Au₂BiSn (Pmmn) was studied in r2SCAN+rVV10, where its volume equals 23.9 Å³ per atom.

BiCu₂GdO₂Se₂ (P4mm) was studied in r2SCAN, where its volume equals 17.0 Å³ per atom.

Within r2SCAN, CV₂Zn (P6₃/mmc) is found to have a volume of 11.8 Å³ per atom.

Within r2SCAN+rVV10, Y2GeCl8 (C2/m) is found to have a volume of 24.9 Å³ per atom.